DFT results

gaseous Ru(C2Me2)(CO)4, name: (2-butyne)tetracarbonylruthenium by PBE0-D3(BJ)//ωB97X-D3(BJ) (remark: not checked against measurements) -> vertical ionisation energy (VIE) 8.07 eV, adiabatic ionisation energy 7.15 eV, adiabatic electron affinity (optimised anion fragmented but still loosely held together) 0.93 eV, VDE of the anion (dissociated into weakly bound fragments) 2.50 eV
hexagonal La2O3 [P-3m1], Ge on La's site, charge -1, atom: O with 3 La at 2.30 to 2.34 Å, 3.2 Å from the defect by HSE06 ΔSCF on r²SCAN geometries (remark: such values missed their lab check) -> O 1s core-level shift relative to the same site in the perfect crystal -0.60 eV, O 1s core-level binding energy shift relative to the average over O sites in the perfect crystal -0.47 eV
nickel (Ni) [Fm-3m], F_{i} migration, ferromagnetic by PBEsol on rescaled RPBE geometries (remark: not checked against measurements) -> 3D migration energy barrier Em without zero-point correction 0.47 eV, migration energy Em for three-dimensional diffusion including RPBE ZPE 0.44 eV
CH2CH2CHC adsorbed on the Ir(211) surface by RPBE//rev-vdW-DF2 (remark: the same calculation in rev-vdW-DF2 missed its lab check) -> formation energy referenced to gas-phase CH4 and H2 4.16 eV
one Pt atom on free-standing monolayer 1H-WSe2 with one Se vacancy in the upper face, where it lands from below by r²SCAN+rVV10 (remark: this method missed its lab check) -> height relative to the layer mid-plane (negative below) -2.78 Å
cubic diamond (carbon), substitutional Y (Y_{C}), charge -1, no free-carrier scattering, 1e20 defects/cm³ by r²SCAN + T-matrix and Boltzmann transport (remark: this method missed its lab check on dopants that give free carriers) -> reduction in lattice thermal conductivity at 300 K 84 %, thermal resistivity increment ΔW (300 K) 2.2 m K/kW
gaseous OsBr, name: osmium monobromide by ωB97M-V//ωB97X-D3(BJ) -> energy of the relaxed cation relative to the cation at the neutral geometry -0.01 eV, E(anion, optimized) − E(anion, neutral geometry) -0.24 eV
the gas-phase dissociative electron attachment e⁻ + 2-C5F8 → CF3CFCCCF3⁻ + F, parent molecule: octafluoro-2-pentyne by ωB97M-V//ωB97X-D3(BJ) (remark: not checked against measurements) -> thermochemical threshold Eth(0 K) 1.57 eV